Calculations on an O atom (bonded to 2 Ga and 2 Zn; 2.68 Å from the defect) at an O vacancy holding one H (charge +1; as H on metal; the missing O was bonded to 2 Ga and 1 Zn; nearest metals Zn at 2.2 Å, Ga at 2.2 Å, Ga at 2.4 Å, Zn at 2.8 Å and Ga at 3.2 Å) in glassy InGaZnO4 with r²SCAN (remark: not checked against measurements; a learned potential made the glass; without the cell's charged background, about 0.2 eV higher per unit of positive charge; with the core hole its sign may differ) yield an O 1s binding energy shift in the initial-state approximation, relative to the O mean in the pristine film of 1.00 eV and a defect-induced initial-state shift in the O 1s binding energy of the same atom of 0.40 eV.